* BaCaAu2Ag2 in P-3m1, no. 164: PET-OMAD-S (machine-learned potential) minimum optical phonon frequency ω_min at the Γ point (imaginary modes negative) 50.66 cm-1
* LiIn2NbO6 in R3, no. 146: r²SCAN minimum optical phonon frequency ω_min at the Γ point (imaginary modes negative) 118.3 cm-1, ⟨ε_∞⟩ 4.293, mean long-wavelength refractive index 2.072, optical birefringence (extraordinary minus ordinary) -0.093
* Ca2Pd3Sb in R-3m, no. 166: MACE-MPA-0 (machine-learned potential) minimum optical phonon frequency ω_min at the Γ point (imaginary modes negative) 61.87 cm-1
* ZnIn4N4S in R3m, no. 160, -1% biaxial strain in the (0001) plane: PET-OMAD-S (machine-learned potential) minimum optical phonon frequency ω_min at the Γ point (imaginary modes negative) 21.69 cm-1